DFT results

## an As vacancy near the interface of Al2O3 on In-terminated InAs(001), 2.0 Å into the InAs from interface 1, the upper cation-terminated (001) face of InAs against Al2O3, at a site bonded to 4 In
hybrid DFT (HSE06) results
remark: one site in one model; shallow levels aren't counted; a nearby site is lower; a lower state of another sort isn't counted; includes a wider rearrangement of the stack; the defect moves or rebonds away from this site
stable charge state q at EF = EV (InAs): 3 e
equilibrium charge state with EF at the conduction band edge of InAs: 1 e

## an As vacancy near the interface of HfO2 on In-terminated InAs(001), 8.1 Å into the InAs from interface 1, the upper cation-terminated (001) face of InAs against HfO2, at a site bonded to 4 In
HISS results
remark: one site in one model; shallow levels aren't counted
stable charge state q at EF = EV (InAs): 3 e
equilibrium charge state with EF at the conduction band edge of InAs: 1 e